* Mn2NiZn (space group P4mm, No. 99): r2SCAN Ni-site Vzz -1.30 ×10²¹ V/m², asymmetry parameter η of the Ni EFG tensor 0.00, Ni quadrupolar coupling magnitude 5.09 MHz, frequency of the uppermost Ni NQR line 2.54 MHz, Zn-site Vzz -1.75 ×10²¹ V/m², asymmetry parameter η of the Zn EFG tensor 0.00
* ZnIn2Cl4 (space group P21/m, No. 11): r2SCAN+rVV10 Zn-site Vzz -0.94 ×10²¹ V/m², asymmetry parameter η of the Zn EFG tensor 0.30, Zn quadrupolar coupling magnitude 2.77 MHz, frequency of the uppermost Zn NQR line 0.816 MHz
* PdV2Te6 (space group C2/m, No. 12): r2SCAN+rVV10 Pd-site Vzz -1.33 ×10²¹ V/m², asymmetry parameter η of the Pd EFG tensor 0.91, Pd quadrupolar coupling magnitude 21.3 MHz, frequency of the uppermost Pd NQR line 5.71 MHz, V-site Vzz -1.21 ×10²¹ V/m², asymmetry parameter η of the V EFG tensor 0.42
* Ca2AgAu (space group P21/m, No. 11): r2SCAN Ag-site Vzz 5.65 ×10²¹ V/m², asymmetry parameter η of the Ag EFG tensor 0.82
* Rb2SiOS2 (space group C2/m, No. 12): r2SCAN+rVV10 Si-site Vzz 3.46 ×10²¹ V/m², asymmetry parameter η of the Si EFG tensor 0.19, O-site Vzz 6.25 ×10²¹ V/m², asymmetry parameter η of the O EFG tensor 0.94, O quadrupolar coupling magnitude 3.87 MHz, frequency of the uppermost O NQR line 1.03 MHz
* (NH4)2Mn(H2P2O7)2·2H2O (space group P-1, No. 2): r2SCAN+U+rVV10 N-site Vzz 0.42 ×10²¹ V/m², asymmetry parameter η of the N EFG tensor 0.92, N quadrupolar coupling magnitude 0.210 MHz, frequency of the uppermost N NQR line 0.206 MHz, Mn-site Vzz 2.19 ×10²¹ V/m², asymmetry parameter η of the Mn EFG tensor 0.40
* NaLi2NpBr8 (space group P-1, No. 2): r2SCAN+U Na-site Vzz -0.94 ×10²¹ V/m², asymmetry parameter η of the Na EFG tensor 0.45, Na quadrupolar coupling magnitude 2.37 MHz, frequency of the uppermost Na NQR line 1.23 MHz, Li-site Vzz 0.101 ×10²¹ V/m², asymmetry parameter η of the Li EFG tensor 0.79
* SrIr3Ge7 (space group R-3c): r2SCAN Sr-site Vzz 3.61 ×10²¹ V/m², asymmetry parameter η of the Sr EFG tensor 0.00, Sr quadrupolar coupling magnitude 26.6 MHz, frequency of the uppermost Sr NQR line 4.44 MHz
* PdAgZn2 (space group P2/m, No. 10): r2SCAN Pd-site Vzz -1.99 ×10²¹ V/m², asymmetry parameter η of the Pd EFG tensor 0.86, Pd quadrupolar coupling magnitude 31.8 MHz, frequency of the uppermost Pd NQR line 8.60 MHz, Ag-site Vzz 2.17 ×10²¹ V/m², asymmetry parameter η of the Ag EFG tensor 0.38
* Ni4PdN (space group C2/c, No. 15): r2SCAN N-site Vzz -0.78 ×10²¹ V/m², asymmetry parameter η of the N EFG tensor 0.51, N quadrupolar coupling magnitude 0.383 MHz, frequency of the uppermost N NQR line 0.337 MHz
* NbMnSi (space group P4/nmm, No. 129): r2SCAN Nb-site Vzz -6.05 ×10²¹ V/m², asymmetry parameter η of the Nb EFG tensor 0.00, Nb quadrupolar coupling magnitude 46.8 MHz, frequency of the uppermost Nb NQR line 7.80 MHz, Mn-site Vzz 2.73 ×10²¹ V/m², asymmetry parameter η of the Mn EFG tensor 0.00
* MoNi14Cu (space group P4/mmm, No. 123): r2SCAN Mo-site Vzz -1.00 ×10²¹ V/m², asymmetry parameter η of the Mo EFG tensor 0.00, Mo quadrupolar coupling magnitude 0.530 MHz, frequency of the uppermost Mo NQR line 0.159 MHz, Cu-site Vzz 0.26 ×10²¹ V/m², asymmetry parameter η of the Cu EFG tensor 0.00
* MgMnV4O12 (space group C2): r2SCAN+U Mg-site Vzz -1.19 ×10²¹ V/m², asymmetry parameter η of the Mg EFG tensor 0.40, Mg quadrupolar coupling magnitude 5.72 MHz, frequency of the uppermost Mg NQR line 1.67 MHz, Mn-site Vzz 2.70 ×10²¹ V/m², asymmetry parameter η of the Mn EFG tensor 0.61
* PdB2S4O16 (space group P-1): r2SCAN+rVV10 B-site Vzz 0.185 ×10²¹ V/m², asymmetry parameter η of the B EFG tensor 0.73, B quadrupolar coupling magnitude 0.182 MHz, frequency of the uppermost B NQR line 0.099 MHz
* Ag3GaS3 (space group P21/c, No. 14): r2SCAN Ga-site Vzz 4.29 ×10²¹ V/m², asymmetry parameter η of the Ga EFG tensor 0.94, Ga quadrupolar coupling magnitude 17.7 MHz, frequency of the uppermost Ga NQR line 10.1 MHz
* FeNbSe3 (space group P21/m, No. 11): r2SCAN+rVV10 Fe-site Vzz -7.75 ×10²¹ V/m², asymmetry parameter η of the Fe EFG tensor 0.21, Nb-site Vzz -2.49 ×10²¹ V/m², asymmetry parameter η of the Nb EFG tensor 0.33, Nb quadrupolar coupling magnitude 19.3 MHz, frequency of the uppermost Nb NQR line 3.19 MHz